Calculated properties

Calculations on TaIrCo2 (space group P4/mmm, #123) with DFT-PBEsol yield a D(E) averaged from about 0.2 eV below to about 0.2 eV above E_F of 0.815 states/eV per atom, a mean Fermi velocity ⟨v_F⟩ of 3.108 10⁵ m/s, a polycrystalline shear modulus in the Voigt-Reuss-Hill approximation of 165.2 GPa, a Young's modulus (Voigt–Reuss–Hill average) of 418.5 GPa, an elastic stiffness coefficient c11 of 463.6 GPa and an elastic stiffness coefficient c12 of 255.8 GPa.

With PET-OMAD-S (machine-learned potential), we obtain for CsBiO3 (space group Pm-3m, #221) (remark: without LO-TO splitting) an ω_max(Γ) of 418 cm-1.

With Stillinger-Weber (force field), we obtain for Cd3Zn3S5Se (space group P3m1, #156) ([11-20] axis strained uniaxially by +2%) a total energy per atom referenced to zero strain of 2.956 meV/atom and a longitudinal stress in uniaxial tension (+) or compression (−) of 2.100 GPa.

With DFT-PBEsol, we obtain for Sr2TiZrO6 (space group P4/mmm, #123) (pressurized to 3 GPa) an average volume per atom of 12.8 A^3/atom.